Calculated properties

## PrZn3GaN4 in P21/m, no spin
r²SCAN results
E_form: -0.45 eV per atom

## Al2 Cu1 O6 Sb1 in #1
r2SCAN+rVV10 results
E_form: -2.29 eV per atom

## Ba4 Co1 O4 S1 in #156
r²SCAN results
E_form: -2.33 eV per atom

## B3 C3 Li1 N2 in #62
SCAN results
E_form: -0.71 eV per atom

## Br2 Ca1 Cl4 Gd2 Na1 O5 Y3 in #8
r²SCAN results
E_form: -2.99 eV per atom

## Hf1 In2 O5 in #14
r²SCAN results
E_form: -2.50 eV per atom

## Fe3 O6 Rh1 in #33
r2SCAN+U results
E_form: -1.49 eV per atom

## Ti4CoPd11 in Amm2
PBEsol results
E_form: -0.63 eV per atom

## PdCu4 in P42/m
r²SCAN results
E_form: -0.07 eV per atom

## Al2 Ni4 O7 in #164
r2SCAN+U+rVV10 results
E_form: -1.97 eV per atom

## Fe22 Ni7 O40 in #2
r2SCAN+U results
E_form: -1.59 eV per atom

## Al1 Nb2 Sc1 Te6 in #8
r2SCAN+rVV10 results
E_form: -0.72 eV per atom

## Ba1 Co2 Ge1 O6 in #139
r2SCAN+U results
E_form: -1.63 eV per atom

## Be10 O21 Sc4 Sr5 in #44
r²SCAN results
E_form: -3.08 eV per atom

## O6 Ru1 Ti2 in #136
r²SCAN results
E_form: -2.56 eV per atom

## Mn2Rh2S5 in R3m
r2SCAN+rVV10 results
E_form: -0.82 eV per atom